DFT results

SOGGA gives Ga6NSbP2As2 (Pm) (remark: doubtful: it includes the strain energy of another functional's geometry) a ΔE_mix vs. Pm Ga6NP3As2 and Pm Ga6NSb3As2 of 19.62 meV per atom.